formula & space group & functional & remark & energy of mixing from Si5C and Ge5C in the Imm2 structure [meV/atom] \\
\hline
orthorhombic Si$_{3}$Ge$_{2}$C & Imm2, orthorhombic & revTPSS & doubtful: it includes the strain energy of another functional's geometry & -34.58 \\